DFT results

When a (0 0 1)-oriented Mg2Te3O8 surface (C2/c) (O termination above Te) is calculated with DFT (r2SCAN), the outer atoms move out from slab middle (O) is -0.02 Å. We ran DFT (r2SCAN) on a (1 0 0)-oriented A15 Mo3Sn surface (a half layer of Mo termination above Mo2Sn) and found that its outer atoms move out from slab middle (Mo) is -0.35 Å. We ran r2SCAN+U+rVV10 on a (0 0 1)-oriented C4H20MnN4O18V6 surface (P-1) (O (out of V2OH) termination above V, a half layer of O, O, OH, OH2, CH, V2H (out of V2OH) and CNH) and found that its outer atoms move out from slab middle (O) is -0.09 Å. When a (10-10)-oriented intermetallic YZnAl surface (P63/mmc) (a half layer of Y termination above ZnAl) is calculated with DFT (r2SCAN), the outer atoms move out from slab middle (Y) is -0.35 Å. We ran r2SCAN+rVV10 on the (110) surface of C12H12Cl4Cu2N6 (C2/c) (ending in H over H (out of CH2), N, H, CH (out of CH2), C and 2 C) and found that its outer atoms move out from slab middle (H) is -0.18 Å. When a (1 1 0)-oriented Heusler Au2ZrIn surface (Fm-3m) (Au2ZrIn termination above Au2ZrIn) is calculated with DFT (r2SCAN), the outer atoms move out from slab middle (Au) is 0.04 Å, the outer atoms move out from slab middle (Zr) is -0.18 Å and the outer atoms move out from slab middle (In) is 0.23 Å. When the (0001) surface of SmIr3B2 (P6/mmm) (ending in half a plane of SmB2 over 3 Ir) is calculated with DFT (r2SCAN), the outer atoms move out from slab middle (Sm) is 0.02 Å and the outer atoms move out from slab middle (B) is -0.34 Å. We ran DFT (r2SCAN) on the (1 0 0) surface of Ru4Al3B2 (ruthenium aluminum boride) (P4/mmm) (a half layer of Ru2Al termination above Al) and found that its outer atoms move out from slab middle (Ru) is -0.19 Å and its outer atoms move out from slab middle (Al) is 0.05 Å. We ran DFT (r2SCAN) on the (1 0 0) surface of DyCuSb2 (dysprosium copper antimonide) (P4/nmm) (DyCuSb2 termination above DyCuSb2) and found that its outer atoms move out from slab middle (Dy) is -0.30 Å, its outer atoms move out from slab middle (Cu) is -0.52 Å and its outer atoms move out from slab middle (Sb) is 0.28 Å. We ran r2SCAN+rVV10 on a (0 1 0)-oriented intermetallic SrPdPtBi2 surface (P21/m) (SrPdPtBi2 termination above SrPdPtBi2) and found that its outer atoms move out from slab middle (Sr) is -0.20 Å, its outer atoms move out from slab middle (Pd) is -0.11 Å and its outer atoms move out from slab middle (Pt) is -0.42 Å. We ran DFT (r2SCAN) on a (1 0 0)-oriented B2 RhAl surface (Pm-3m) (a half layer of Rh termination above Al) and found that its outer atoms move out from slab middle (Rh) is -0.17 Å. We ran r2SCAN+rVV10 on the (131) surface of Y3PTe2 (C2/m) (ending in Y over YPTe2) and found that its outer atoms move out from slab middle (Y) is -0.37 Å. When a (0 0 1)-oriented Sc4BBi2 surface (I4/mmm) (Sc termination above Bi) is calculated with DFT (r2SCAN), the outer atoms move out from slab middle (Sc) is -0.08 Å. We ran r2SCAN+U on a (01-15)-oriented Ba2MnB6O12 surface (R-3) (O termination above O, O and B) and found that its outer atoms move out from slab middle (O) is -0.31 Å. We ran DFT (r2SCAN) on the (010) surface of CaNiGe2 (Cmcm) (ending in Ge over Ca) and found that its outer atoms move out from slab middle (Ge) is -0.24 Å. We ran DFT (r2SCAN) on the (2 0 1) surface of Ca2IrO4 (calcium iridium oxide) (Cmmm) (O termination above Ca2IrO2) and found that its outer atoms move out from slab middle (O) is 0.15 Å. When a (0 1 0)-oriented intermetallic CaPdAl surface (Pbcm) (a half layer of Al termination above Ca) is calculated with DFT (r2SCAN), the outer atoms move out from slab middle (Al) is -0.22 Å. We ran DFT (r2SCAN) on a (1 1 0)-oriented intermetallic EuCu4Al8 surface (I4/mmm) (a half layer of EuCu2 termination above 2 Al) and found that its outer atoms move out from slab middle (Cu) is -0.33 Å and its outer atoms move out from slab middle (Eu) is 0.12 Å. When the (1 1 0) surface of NaNpO2(CO3) (Pmn21) (O termination above a half layer of Np2O4, C, O and O) is calculated with DFT (r2SCAN), the outer atoms move out from slab middle (O) is -0.02 Å. When a (1 1 0)-oriented LiSiB6 surface (Cmce) (B termination above B and LiSiB4) is calculated with DFT (r2SCAN), the outer atoms move out from slab middle (B) is -0.05 Å. When the (10-10) surface of Mg5Pd2 (P63/mmc) (ending in half a plane of Mg over Mg) is calculated with DFT (r2SCAN), the outer atoms move out from slab middle (Mg) is -0.07 Å. When a (0 1 0)-oriented CaS3O10 surface (P21/c) (O (out of SO) termination above O, O, S (out of SO) and SO) is calculated with DFT (r2SCAN), the outer atoms move out from slab middle (O) is 0.05 Å. When the (0001) surface of YSc2Mg6 (P6/mmm) (ending in half a plane of YSc2 over 6 Mg) is calculated with DFT (r2SCAN), the outer atoms move out from slab middle (Y) is -0.02 Å and the outer atoms move out from slab middle (Sc) is -0.30 Å. We ran DFT (r2SCAN) on the (10-10) surface of La3AlTiS7 (lanthanum aluminum titanium sulfide) (P63) (S termination above S and La) and found that its outer atoms move out from slab middle (S) is -0.26 Å. We ran r2SCAN+U on the (0 1 0) surface of CoFeO(PO4) (Pnma) (a half layer of Co termination above O) and found that its outer atoms move out from slab middle (Co) is -0.51 Å. When a (1 1 0)-oriented chalcopyrite CuInSe2 surface (Se termination above CuIn) is calculated with DFT (r2SCAN), the outer atoms move out from slab middle (Se) is -0.03 Å. When a (10-10)-oriented intermetallic YMgCu2 surface (P63/mmc) (a half layer of Mg termination above YCu2) is calculated with DFT (r2SCAN), the outer atoms move out from slab middle (Mg) is -0.07 Å. When the (1 0 3) surface of SrBi2Ta2O9 (strontium bismuth tantalum oxide) (I4/mmm) (a half layer of SrO2 termination above TaO3) is calculated with DFT (r2SCAN), the outer atoms move out from slab middle (O) is -0.43 Å and the outer atoms move out from slab middle (Sr) is -0.24 Å. When the (1 0 0) surface of Ca2TiO4 (calcium titanium oxide) (Pnma) (Ca termination above 2 O) is calculated with DFT (r2SCAN), the outer atoms move out from slab middle (Ca) is -0.29 Å. When the (1 1 -1) surface of gunningite (ZnSO4·H2O) (O termination above SOH) is calculated with DFT (r2SCAN), the outer atoms move out from slab middle (O) is -0.13 Å. When a (1 1 0)-oriented intermetallic CaFe4Al8 surface (I4/mmm) (a half layer of CaFe2 termination above 2 Al) is calculated with DFT (r2SCAN), the outer atoms move out from slab middle (Ca) is 0.13 Å and the outer atoms move out from slab middle (Fe) is -0.17 Å. When a (1 1 0)-oriented intermetallic Gd3Sn7 surface (Cmmm) (a half layer of Sn termination above Sn and Gd) is calculated with DFT (r2SCAN), the outer atoms move out from slab middle (Sn) is 0.11 Å.